Calculated properties

LaYRh₂B₂N₂ [P4mm] by r2SCAN → nearest neighbours (B–N) 1.46 Å, nearest neighbours (Rh–B) 2.18 Å, nearest neighbours (Y–N) 2.35 Å, nearest neighbours (La–N) 2.42 Å
Y6NiRh [Pmc21] by r2SCAN → nearest neighbours (Y–Rh) 2.71 Å, nearest neighbours (Y–Ni) 2.74 Å